Computed values

At the PBEsol ΔSCF on r2SCAN+rVV10 geometries level, a surface Al atom (bonded to F and 4 O, and to N of the adsorbate; 1.7 Å below the adsorbate-free surface's top heavy atom) beside intact adsorbed HNMe2 on amorphous Al₂O₃ bearing 7.2 fluorine atoms per square nanometer (coverage 0.90 per nm²) (remark: its lab check passed, but had no case like this; one small patch, and a learned potential made the glass; the surface is metastable, as it has a lower form) shows a core-level Al 2p3/2 binding-energy shift (relative to the substrate's own line) of 0.35 eV.